DFT results

When a chalcopyrite ZnSiP2(110) slab [I-42d, No. 122] (9.5 Å film) is calculated with HSE06@PBE, the VBM depth below vacuum is 6.07 eV. When the (100) surface of HfTiO4 [I-4m2] (3.9 Å film) is calculated with DFT-LDA, the VBM depth below vacuum is 7.49 eV. When a 2D sheet of Janus SnSSe (1 layer) is calculated with DFT-LDA (remark: doubtful), the VBM depth below vacuum is 6.37 eV. We ran HSE06 hybrid DFT on a 2D sheet of LaOI [P4/nmm, No. 129] (1 layer) and found that its VBM depth below vacuum is 7.23 eV. We ran DFT-LDA on an Al2CS(11-20) slab [R3m, No. 160] (6.8 Å film) and found that its VBM depth below vacuum is 4.10 eV. When a HfSiC2(11-20) slab [P63mc, No. 186] (8.4 Å film) is calculated with DFT (PBEsol), the VBM depth below vacuum is 3.68 eV. When the (11-20) surface of AlInO3 [R3c] (5.2 Å film) is calculated with HSE06@PBE, the VBM depth below vacuum is 7.65 eV. We ran HSE06@PBE on a 2D sheet of ordered In0.5Ga0.5S0.5Se0.5 [P63mc, No. 186] (2 layers) (remark: doubtful) and found that its VBM depth below vacuum is 5.70 eV.